First-principles data

Q: What does HSE give for the (010) surface of Rb2AgCl7 (C2/m) (10.3 Å film)?
A: The IP is 7.68 eV.

Task: estimate the r²SCAN result for the (110) surface plane of cubic BaSiF6 (barium hexafluorosilicate) (Fm-3m, cubic) (12.1 Å slab).
Answer: IP 7.87 eV

Task: estimate the GGA-PBEsol result for the (110) surface plane of monoclinic Ba4GeBr4 (C2/m, monoclinic) (13.5 Å slab).
Answer: IP 2.89 eV

Task: estimate the r²SCAN+rVV10 result for the (11-20) surface of BeCdSSe (P3m1) (5.7 Å film).
Answer: IP 6.00 eV

Q: What does HSE03 give for the (110) surface of Ca3SnSe4 (P4/mmm) (11.8 Å film)?
A: The IP is 4.37 eV.

Task: estimate the MS-PBEl result for a neutral Se vacancy in a sheet of PdSeO3 (palladium selenite) (40 atoms/cell) (remark: doubtful).
Answer: IP 5.23 eV

Q: What does EV93 give for the (010) surface of Li3SbO4 (P2/c) (12.2 Å film)?
A: The IP is 5.79 eV.

Q: What does GAM give for the (010) surface plane of monoclinic ordered Cd0.25Zn0.75S (Cm, monoclinic) (9.6 Å slab)?
A: The IP is 6.19 eV.

Q: What does MS2 give for the (110) surface plane of orthorhombic BiNbO4 (bismuth niobate) (Cmc21, orthorhombic) (7.6 Å slab)?
A: The IP is 6.85 eV.

Task: estimate the HSE result for the (100) surface of Nb2TiVO8 (Imm2) (10.0 Å film) (remark: doubtful: a label or description may not fit the structure that was computed).
Answer: IP 5.36 eV

Q: What does HISS give for a Pb atom occupying a Sn lattice site (next to 4 S and 2 Se) in a sheet of HfSn2S3Se3 (with 10% lead)?
A: The IP is 7.01 eV.

Q: What does HSE06+D3 give for a sheet of monoclinic ordered PtS0.75Se1.25 (Pm, monoclinic) (layer count 1) (remark: doubtful)?
A: The IP is 6.24 eV.

Task: estimate the r²SCAN result for the (001) surface plane of orthorhombic BiInO3 (bismuth indate) (Pnma, orthorhombic) (8.4 Å slab).
Answer: IP 5.49 eV

Q: What does r²SCAN+D3(BJ)-ATM give for the (010) surface of GaAl2PSb2 (Cm) (6.3 Å film)?
A: The IP is 5.26 eV.

Q: What does GGA-PBEsol give for the (100) surface plane of tetragonal Sr2Cu2ZnO2S2 (I4/mmm, tetragonal) (4.0 Å slab)?
A: The IP is 2.12 eV.

Task: estimate the mBEEF result for a sheet of monoclinic SnWMoS6 (Cm, monoclinic) (layer count 1).
Answer: IP 6.22 eV

Q: What does r²SCAN give for the (11-20) surface plane of trigonal ordered Cd0.25Zn0.75Se0.75Te0.25 (P3m1, trigonal) (8.2 Å slab)?
A: The IP is 5.74 eV.

Q: What does r²SCAN give for a sheet of Sn2NiF6?
A: The IP is 7.09 eV.

Task: estimate the HSE result for the (100) surface plane of tetragonal Cs2SnBr4I2 (I4/mmm, tetragonal) (7.9 Å slab).
Answer: IP 7.04 eV

Q: What does HSE give for the (100) surface plane of tetragonal Cs4TeHI (I4mm, tetragonal) (5.6 Å slab)?
A: The IP is 3.22 eV.

Task: estimate the HISS result for the (010) surface of Cu2O3 (Fdd2) (5.9 Å film).
Answer: IP 8.51 eV

Q: What does GGA-PBEsol give for the (100) surface plane of tetragonal ordered Mg0.8Zn0.2Se (I-4m2, tetragonal) (6.2 Å slab)?
A: The IP is 5.85 eV.

Task: estimate the r²SCAN result for the (001) surface plane of triclinic KGeTe3 (P-1, triclinic) (6.5 Å slab).
Answer: IP 3.86 eV

Task: estimate the r²SCAN result for a sheet of GaAlSe3.
Answer: IP 6.53 eV

Task: estimate the HSEsol result for a sheet of monoclinic CoTeI (C2/m, monoclinic) (layer count 1).
Answer: IP 5.43 eV

Task: estimate the GGA-PBEsol result for the (010) surface plane of orthorhombic BaZnO2 (barium zincate) (Pna21, orthorhombic) (11.0 Å slab).
Answer: IP 3.76 eV

Task: estimate the GGA-PBEsol result for the (010) surface plane of orthorhombic CsVO3 (cesium metavanadate) (Pbcm, orthorhombic) (18.2 Å slab).
Answer: IP 5.98 eV

Q: What does rVV10 give for a sheet of trigonal ZrSn2Se6 (P-31m, trigonal) (layer count 1)?
A: The IP is 6.20 eV.

Q: What does LDA give for a sheet of TiSn4S5Se5?
A: The IP is 6.00 eV.

Q: What does mBEEF give for the (100) surface plane of monoclinic ordered Cs0.6Rb0.4I (C2/m, monoclinic) (15.3 Å slab)?
A: The IP is 5.28 eV.

Q: What does GGA-PBEsol give for the (100) surface plane of orthorhombic Ag3AsSe4 (Pmn21, orthorhombic) (8.0 Å slab)?
A: The IP is 5.02 eV.

Q: What does GGA-PBEsol give for the (100) surface plane of tetragonal BaMgO2 (P4/nmm, tetragonal) (9.8 Å slab)?
A: The IP is 4.11 eV.